DFT results

compound, space group, case, method, remark, result, measured
orthorhombic SbNbO₄, Cmc2₁, "(001) biaxial strain, ε∥ = +1.6%, ε⊥ = 0", DFT-PBEsol, -, strain energy 5.482 meV per atom; average in-plane stress (tensile positive) 3.845 GPa, -
ZnSnBi2, I-42d, -1.5% uniaxial strain along [001], hybrid DFT (HSE06), -, mean atomic volume 35 A^3/atom, -
tetragonal intermetallic Ru₂FePd₅, I4/mmm, -, hybrid DFT (HSE06), not the ground state; doubtful, lowest zone-center optical phonon frequency (negative if imaginary) 102.2 cm⁻¹, -
tetragonal cesium actinium fluoride (CsAcF₄), P4/mmm, "uniaxial [001] strain of +3%, laterally clamped", DFT-PBEsol, without LO-TO splitting, highest Γ-point phonon frequency 339 cm⁻¹, -
In3GaAl3Sb7, R3m, -, DFT-PBEsol, -, mean atomic volume 31 A^3/atom, -
tetragonal intermetallic CoAlCu, I4mm, -, MACE-MPA-0 (machine-learned potential), -, shear modulus (VRH average) 64.15 GPa; polycrystalline Young's modulus (Hill) 168.6 GPa; Poisson's ratio (Hill) 0.314; polycrystalline longitudinal sound velocity 5.812 km/s; aggregate shear-wave velocity VS 3.027 km/s; ΘD (elastic) 442.8 K, -
rhombohedral intermetallic Pt₂Au₃, R3̄m, "(0001) biaxial strain, ε = +1%", EAM (force field), -, mean atomic volume 18 A^3/atom, -
ZrNb4, R-3m, -, DFT (r2SCAN), -, mean atomic volume 19 A^3/atom, -
tetragonal K₂ZnSiS₄, I4̄, -, PET-OMAD-S (machine-learned potential), -, lowest zone-center optical phonon frequency (negative if imaginary) 61.12 cm⁻¹, -
hawleyite (CdS), -, under +4.5% shear between [001] and [110], DFT (r2SCAN), -, lowest zone-center optical phonon frequency (negative if imaginary) 226.8 cm⁻¹; direction-averaged optical dielectric constant 5.516; isotropically averaged refractive index n(λ → ∞) 2.349, "unstrained CdS (hawleyite, F-43m): refractive index = 2.5 (at 589 nm); unstrained CdS (zincblende, F-43m): electronic permittivity = 5.27"
tetragonal CdMg₄S₄Se, I4̄m2, "(110) biaxial strain, ε = -1.5%", DFT (r2SCAN), -, unit cell dimension a 4.091 Å; lattice parameter c 28.28 Å; volumetric mass density 2.927 g/cm3; average nearest-neighbor distance 2.469 Å; smallest first-neighbour distance of sulfur 2.445 Å; maximum first-shell S–neighbour separation r_max 2.534 Å, -
tetragonal Al₅P₄As, I4̄m2, under an applied pressure of 4 GPa, DFT (r2SCAN), without LO-TO splitting, highest Γ-point phonon frequency 499 cm⁻¹, -
NbPt6Ga, P4/mmm, -, DFT (r2SCAN), -, formation energy from the elements -0.6 eV atom⁻¹, -
tetragonal copper indium bismuth selenide (CuIn₂BiSe₂), I4̄m2, -, PET-OMat-S+D3(BJ) (machine-learned potential), without LO-TO splitting, highest Γ-point phonon frequency 190 cm⁻¹, -
orthorhombic intermetallic Mo₃Ag, Immm, -, MACE-MPA-0 (machine-learned potential), -, shear modulus (VRH average) 57.03 GPa; polycrystalline Young's modulus (Hill) 154.8 GPa; Poisson's ratio (Hill) 0.357; polycrystalline longitudinal sound velocity 5.044 km/s; aggregate shear-wave velocity VS 2.375 km/s; ΘD (elastic) 314.2 K, -
Ca3Mg3Ge2O2, Fmm2, -, TPSS, -, density of electronic states g(E) within roughly 0.4 eV on either side of the Fermi level 0.106 states/eV per atom, -